Crystal  Symmetry  Case  Functional  Mean atomic volume [Å³/atom]
B2In2PAs3  Cm, monoclinic  -  DFT-PBEsol  20
Ta3CN2  Ima2  -  DFT-r2SCAN  12
SrThF6  R-3, rhombohedral  -  DFT-PBEsol  25
BaMg2PtSi  I4mm, tetragonal  -  DFT-PBEsol  23
Ta2Nb2CN  P3m1, trigonal  (0001)-plane biaxial strain: -1%  optB86b-vdW  14
Ti2MoAu  Ama2, orthorhombic  -  PET-OMAD-S (machine-learned potential)  16
MgCdH2O2F2  Pm, monoclinic  -  r²SCAN+D3(BJ)-ATM  10
BaNa2Mg  Fm-3m, cubic  -  SCAN  37